{"compound": "amorphous InGaZnO4", "system": "O atom (neighbours Zn at 1.88 Å (which has 4 O), Ga at 1.89 Å (5 O), Ga at 1.96 Å (5 O); 2.8 Å from the defect) at interstitial H (charge -1; as H on metal; nearest metals Zn at 1.6 Å, In at 1.9 Å, Zn at 2.5 Å, Ga at 3.5 Å and Ga at 3.5 Å)", "method": "r2SCAN ΔSCF", "remark": "not checked against measurements; a learned potential made the glass; usually not the lowest form at this charge; without the cell's charged background, about 0.2 eV higher per unit of positive charge", "ΔEB(O 1s) with respect to the pristine-film O average [eV]": -0.37}
{"compound": "bare wurtzite ZnO(10-10)", "system": "surface Zn atom (bonded to 3 O, and to F of the adsorbate; 0.2 Å above the adsorbate-free surface's top heavy atom; one of 2 alike) beside reacted ClF3 (split into ClF2 (on O and Zn) and F (on Zn)), coverage 0.75 per nm²", "method": "PBEsol ΔSCF on r2SCAN+rVV10 geometries", "remark": "its lab check passed, but had no case like this; other products may be lower", "EB(Zn 2p3/2) − EB(substrate Zn 2p3/2) [eV]": 0.75}
{"compound": "cubic silicon carbide (SiC)", "space_group": "F-43m, #216", "system": "Li interstitial at the C-core 30° Shockley partial dislocation, Burgers vector 1/6⟨112⟩, line along ⟨110⟩, glide plane (111), core structure: glide set, with its core atoms paired along the line, one defect per 12.3 Å of line", "method": "DFT (r2SCAN)", "remark": "not checked against measurements", "charge transition level ε(+1/0) at the dislocation core, relative to the bulk VBM [eV]": 1.07, "charge transition level ε(0/-1) at the dislocation core, relative to the bulk VBM [eV]": 1.14}
{"compound": "the reaction Ru(C6H6)(chd)* → Ru(chd)* + C6H6* on Ru(10-15) precovered with 5.9 O per nm²", "system": "1.69 nm² cell, chd: 1,3-cyclohexadiene", "method": "r2SCAN+rVV10//rev-vdW-DF2", "remark": "the same calculation in rev-vdW-DF2 missed its lab check on clean surfaces' barriers; the layer rearranges into a higher form than its reference, and a lower one may exist; the search may have missed a lower arrangement of the layer", "transition-state energy referenced to the vapour-phase reactant [eV]": -3.30}
{"compound": "clean mixed-dimer 2×4 reconstruction of GaP(001)", "system": "reaction Si2H6(g) → SiH3* + SiH3* (dissociative adsorption; SiH3 goes to the Ga atom and SiH3 to the P atom) at the two atoms of one dimer (bare Ga and bare P), slab area 2.36 nm² per cell", "method": "r2SCAN+rVV10", "remark": "so low a frequency is only rough", "imaginary wavenumber of the transition state (lower limit) [cm^-1]": 142}
{"compound": "the reaction Al(C2H5)3* → Al(C2H5)2* + C2H5* on Al-terminated Al3Ta(110) precovered with 7.2 CH3 per nm²", "system": "1.4 nm² cell", "method": "r2SCAN+rVV10//rev-vdW-DF2", "remark": "the same calculation in rev-vdW-DF2 missed its lab check on clean surfaces' barriers; the layer has a lower arrangement that the search missed; only an estimate, as no saddle converged; it binds differently on the clean surface; the clean surface's value is doubtful", "ΔETS relative to the clean surface (gas-phase reference for both) [eV]": 2.34}
{"compound": "aqueous oxidation of the Si-H bond of Si(OH)-H on an edge of a ten-atom cage cut from silicon and capped with H, as on a (100) face (a cluster model of silicon) by peracetic acid with HF", "system": "multi-step oxidation pathway, 3 extra explicit waters, 1 mol L⁻¹ pre-associated etchant", "method": "PBE0-D3(BJ)/SMD//B3LYP-D4", "remark": "this method missed its lab check", "Gibbs free energy of association of the separated reactants into the reactant complex at 25 °C [kJ mol⁻¹]": 14.1, "Gibbs activation energy ΔG‡ of TS1 measured from the separate reactants (2 H transfers with formation of the Si-O bond, 25 °C) [kJ mol⁻¹]": 54.6, "Gibbs free energy of the intermediate (adduct) relative to the separated reactants at 25 °C [kJ mol⁻¹]": 40.9, "ΔG(TS2) relative to separated reactants at 25 °C, H–O forms, Si–H breaks, O–O breaks and 4 H transfers [kJ mol⁻¹]": 82.8, "product-complex free energy at 25 °C, referenced to the free reactants [kJ mol⁻¹]": -430.0}
{"compound": "low quartz (silica)", "system": "complex of a hafnium-for-silicon substitution and interstitial fluorine, spin state with total moment 1 μB for defect charge 0 and 0 μB for defect charge -1, metastable form of the defect at charge 0", "method": "DD-r2SCAN", "remark": "such values missed their lab check", "vertical optical emission energy, conduction band to defect, charge 0 before capture [eV]": 4.87, "vertical excitation energy from the defect level to the CBM, initial charge state -1 [eV]": 9.01, "vertical luminescence energy for valence-band hole capture, initial defect charge -1 [eV]": 1.57, "vertical photoionisation energy for hole release from charge state 0 [eV]": 5.71}
{"compound": "substitutional iridium on an niobium site in a-NbN", "system": "avg. over sites", "method": "DFT (r2SCAN)", "remark": "not checked against measurements; a learned potential made the glass; some hops don't start from their lowest state; sites were chosen for an easy hop of the host's atom", "energy gained on bringing a Nb vacancy from far away to a neighbouring site [eV]": -0.33}
{"compound": "SiH3CH3* → SiH2CH3* + H* on CoSi(100) (Co/Si-terminated) with 1.3 nm⁻² of preadsorbed N,N'-diisopropylacetamidinate", "system": "1.56 nm² cell, iPr-amd: N,N'-diisopropylacetamidinate", "method": "r2SCAN+rVV10//rev-vdW-DF2", "remark": "not checked against measurements; it may split as it lands; the slab's lower magnetic state isn't used", "ΔE_rxn (species adsorbed separately) [eV]": -0.49}
{"compound": "polar orthorhombic (Pca21) Hf0.75Zr0.25O2 with Y on 12.5% of the cation sites and compensating vacancies on 3.12% of the O sites", "system": "unstressed, disorder represented by a single Hf21Zr7Y4O62 quasirandom cell", "method": "DFT-PBEsol", "remark": "not checked against measurements", "direction-averaged optical permittivity": 5.05}
{"compound": "HfSi(210) surface reaction CH3NH* → CH2NH* + H* (Si-terminated slab, cell edges b < c < a)", "method": "RPBE//rev-vdW-DF2", "Ea from the adsorbed reactant [eV]": 1.03}
{"compound": "amorphous ternary oxide containing gallium and zinc in a mole ratio of 1 to 1", "system": "O atom (bonded to 3 Ga; 3.68 Å from the defect) at interstitial H (charge +1; as a hydroxyl; nearest metals Ga at 2.4 Å, Zn at 2.7 Å, Ga at 2.8 Å, Zn at 2.8 Å and Ga at 3.4 Å)", "method": "DFT (r2SCAN)", "remark": "such values missed their lab check; a learned potential made the glass", "C_Q(¹⁷O) [MHz]": 5.32, "quadrupolar asymmetry parameter ηQ": 0.51}
{"compound": "Si-terminated NbSi2(10-12) slab with Rh substituted at one Si site 0.4 Å below the surface", "method": "r2SCAN+rVV10 on rescaled rev-vdW-DF2 geometries", "remark": "the same calculation in rev-vdW-DF2 missed its lab check on pure metals", "substitutional formation energy E_form (Rh supplied by solid rhodium, Si removed to solid silicon) [eV]": 0.83, "impurity segregation energy, E(this site) − E(same site type 4.1 Å deep) [eV]": -0.66}
{"compound": "ferroelectric LiTaO3", "space_group": "R3c", "system": "Pt on Ta's site", "method": "r2SCAN with HSE06 band edges", "remark": "spin-orbit coupling matters here, and is left out; less sure for a partly filled d or f shell; a charge may not be stable; the host's gap is unsure", "ε(+2/+1) − Ev [eV]": 1.29, "Ec − ε(+2/+1) [eV]": 4.15, "ε(+1/0) − Ev [eV]": 1.52, "Ec − ε(+1/0) [eV]": 3.92}
{"compound": "zinc-blende GaAs", "space_group": "F-43m", "system": "C on As's site next to Si on Ga's site, charge 0, C3v symmetry, local vibrational mode: the 4th highest of 4", "method": "DFT (r2SCAN)", "fraction of the mode's kinetic energy on an As atom 2.46 Å from the defect's Si (2nd largest fraction among 3 such atoms)": 0.04, "mode kinetic energy fraction on As at 2.46 Å from the defect Si atom (3rd highest value among 3 such neighbors)": 0.03, "tilt of the defect Si atom's oscillation direction away from ⟨111⟩ [°]": 2}
{"compound": "H2S-covered zinc-blende ZnS(110) (one molecule per topmost Zn, degree of dissociation into SH and H equal to 1/3)", "system": "band of the scissor of SH2 bonded to Zn (3 modes per cell) at the reacting site before the step S-H* + SiMe3(NMe2) → S-SiMe3* + HNMe2, supercell cross-section 1.2 nm²", "method": "r2SCAN+rVV10", "intensity-weighted harmonic frequency ΣI_iω_i/ΣI_i [cm^-1]": 1165, "harmonic vibrational frequency upon H-to-D isotopic substitution [cm^-1]": 835}
{"compound": "p(2×1)-O/Mo(110) with O at 0.5 ML in 3-fold hollow sites", "system": "one impact of a neutral 50 eV Ar atom, perpendicular incidence, aimed 0.1 Å off the highest Mo atom, path 1.77 Å from O (1.1 Å above the top) and 1.78 Å from O (1.1 Å above the top), substrate at 0 K, depths from the host's highest atom, positive downward, negative above", "method": "r2SCAN molecular dynamics", "remark": "one trajectory, not a mean", "distance of the incident particle from the nearest target atom 0.8 fs into the simulation [angstrom]": 3.55, "distance of the incident particle from the nearest target atom 5 fs into the simulation [angstrom]": 3.00, "distance of the incident particle from the nearest target atom 9.2 fs into the simulation [angstrom]": 2.51, "distance of the incident particle from the nearest target atom 13.5 fs into the simulation [angstrom]": 2.12, "distance of the incident particle from the nearest target atom 18 fs into the simulation [angstrom]": 1.62, "distance of the incident particle from the nearest target atom 21.3 fs into the simulation [angstrom]": 1.37}
{"compound": "reaction ZrF* → Zr* + F* on Al-terminated D023-ZrAl3(110)", "method": "RPBE//rev-vdW-DF2", "Ea from the adsorbed reactant [eV]": 1.51}
{"compound": "perovskite BaTiO3 with 4 K for Ba and 4 Ta for Ti per 8 formula units", "system": "single SQS cell, no applied stress, Cc space group", "method": "r2SCAN+rVV10", "remark": "not checked against measurements", "VBM O fraction": 0.99, "Ta weight at the conduction band minimum (CBM)": 0.55, "Ti weight at the conduction band minimum (CBM)": 0.39, "O weight at the conduction band minimum (CBM)": 0.05}
{"compound": "silicon (Si)", "system": "complex of gold at a substitutional site and interstitial lithium, charge -1, spin 1/2, about C1 symmetry, nucleus: Si with 4 Si at 2.35 to 2.37 Å, 5.88 Å from the atom with the most spin", "method": "PBEsol on HSE06 geometries", "integrated spin magnetization in the atom's Voronoi volume [electrons]": 0.030}
{"compound": "cubic ruthenium aluminide (RuAl)", "space_group": "Pm-3m, #221", "system": "yttrium diffusion via vacancies, on the Ru sublattice, in a pair with one Ru vacancy", "method": "RPBE on r2SCAN geometries", "remark": "the same calculation in r2SCAN missed its lab check; an upper bound", "activation energy of diffusion at a fixed vacancy concentration [eV]": 1.81}
{"compound": "a-InGaZnO (In:Ga:Zn = 10:1:1)", "system": "O atom (bonded to 3 In; to 3 In and 1 Zn without the defect; 2.74 Å from the defect) at an O vacancy holding one H (charge -1; as H on metal; the missing O was bonded to 3 In; nearest metals In at 1.8 Å, In at 2.2 Å, In at 2.2 Å, In at 2.9 Å and In at 3.6 Å)", "method": "HSE06 on r2SCAN geometries", "remark": "such values missed their lab check; a learned potential made the glass; it may ionize in a larger cell; metals trap two of the electrons, and in HSE06 such forms are almost never as stable as charge +1", "C_Q(¹⁷O) [MHz]": 3.37}
{"compound": "reaction of MoO2(OH)Br with H2O to form MoO2(OH)2 and HBr in the gas phase", "method": "ωB97X-D3(BJ)", "ΔS‡(298 K, 1 bar) relative to separated reactants on the singlet surface [J/(mol K)]": -152.2, "zero-point energy of the singlet transition state relative to the separated reactants [kJ mol⁻¹]": -6.2}
{"compound": "amorphous In-Ga-Zn oxide (In:Ga:Zn = 2:1:3)", "system": "O atom (neighbours Zn at 1.89 Å (which has 5 O), Ga at 1.92 Å (4 O), Zn at 1.97 Å (4 O), In at 2.45 Å (6 O); 3.93 Å from the defect) at an O vacancy (charge +2; the missing O was bonded to 2 In, 1 Ga and 1 Zn; nearest metals In at 2.2 Å, Ga at 2.3 Å, In at 2.3 Å, Zn at 2.9 Å and Zn at 3.4 Å), 1 eV broadening, energy scale calibrated to ZnO's measured peak", "method": "r2SCAN with a full core hole", "remark": "such values missed their lab check; a learned potential made the glass; includes a lasting rearrangement of the glass", "rising-edge energy at 0.25 Mb in the O K-edge absorption spectrum [eV]": 531.69, "absorption-weighted mean photon energy ⟨E⟩ at the O K edge from 528 to 548 eV [eV]": 538.78, "energy of the 1st of 3 peaks in the oxygen K-edge X-ray absorption spectrum [eV]": 533.1, "O K-edge photoabsorption peak location (no. 2 of 3) [eV]": 536.9, "O K-edge absorption peak energy (3rd of 3 peaks) [eV]": 544.1}
{"compound": "tetragonal zirconium silicate (ZrSiO4)", "space_group": "I4_1/amd, #141", "system": "rhodium-for-zirconium substitution, growth conditions chosen to minimise the dopant's formation energy, chemical potentials of -0.32 eV (Rh) and -8.92 eV (Zr) referenced to the elements", "method": "r2SCAN with HSE06 band edges", "remark": "an unsure finite-size correction; not checked against measurements", "defect formation energy ΔHD,q (q = -4, EF = EV) [eV]": 21.64, "defect formation energy ΔHD,q (q = -5, EF = EV) [eV]": 28.20}
{"compound": "intermediate of the gas-phase ligand exchange Ta(N(CH3)2)5 + SiH2Cl2 → TaH(N(CH3)2)4 + SiHCl2N(CH3)2", "system": "2S+1 = 1, both reactant-side and product-side bonds present", "method": "ωB97X-D3(BJ)", "molar entropy at 298 K and 1 bar referenced to the isolated reactants [J/(mol K)]": -209.3, "Ta–Si distance for the extra bond between the two reactants [angstrom]": 3.03, "order of the additional tantalum-silicon bond between the two reacting species from Mayer analysis": 0.18, "sum of Hirshfeld charges on the atoms of the first reactant [e]": 0.24}
{"compound": "amorphous ternary oxide containing indium and gallium in a mole ratio of 1 to 2", "system": "Ga atom (bonded to 4 O; 3.38 Å from the defect) at interstitial H (charge +1; as a hydroxyl; nearest metals Ga at 2.2 Å, Ga at 2.4 Å, Ga at 2.5 Å, In at 2.9 Å and Ga at 3.3 Å)", "method": "LAK on r2SCAN geometries", "remark": "such values missed their lab check; a learned potential made the glass", "⁷¹Ga NMR quadrupolar coupling parameter C_Q [MHz]": 8.5}
{"compound": "InSb (F-43m) with Sn on 6.25% of the In sites (9.0×10²⁰ cm⁻³)", "system": "periodic array of neutral dopants, at the undoped r2SCAN+rVV10 lattice, no spin-orbit coupling", "method": "TASK on r2SCAN geometries", "remark": "not checked against measurements", "shift of the valence band maximum on doping, referenced to the host atomic cores [eV]": -0.062, "retained spectral weight at the valence band maximum (VBM) [%]": 99, "Sn-projected weight of the valence-band edge [%]": 1.0, "ΔE_CBM (doped minus undoped, host cores aligned) [eV]": -0.203, "spectral weight PKm(k) of the conduction band edge state [%]": 94, "tin character of the conduction band edge [%]": 5.2}
{"compound": "second transition state in the aqueous cleavage of the Si-H bond of SiH(SiH3)(OH)-H (a cluster model of silicon) by water", "system": "3 further explicit waters, in pure water, associative path; at this point: Si-H breaks and H transfer", "method": "B3LYP-D4/C-PCM", "distance between the central Si and the leaving H [angstrom]": 1.736, "imaginary-mode frequency νi (magnitude) [cm^-1]": 984}
{"compound": "β-Si3N4 (0001) surface without adsorbates", "system": "N atom (bonded to 2 C and Hf, and to Si of the surface; one of 3 alike) of intact adsorbed Hf(NEtMe)4, at a coverage of 0.67/nm²", "method": "r2SCAN ΔSCF on r2SCAN+rVV10 geometries", "remark": "not checked against measurements; the surface is metastable, as it has a lower form; partly dissociated, with a bond stretched by over 18%", "EB(N 1s) − EB(N 1s of N bonded to 2 C and one Hf in gaseous TEMAH) [eV]": 1.78, "N 1s core-level shift in the initial-state approximation, referenced to N bonded to 2 C and one Hf in the free Hf(NEtMe)4 molecule [eV]": 2.76, "N 1s final-state shift vs. N bonded to 2 C and Hf in TEMAHf vapor [eV]": -0.98}
{"compound": "the gas-phase insertion Mo((CH3)3CN)2Cl2 + SiCl2 → Mo((CH3)3CN)2(SiCl3)Cl", "method": "PW6B95-D3(BJ)//ωB97X-D3(BJ)", "remark": "the same calculation in ωB97M-V missed its lab check on transition metals' reaction enthalpies", "enthalpy of reaction at 298 K [kJ mol⁻¹]": -158.7}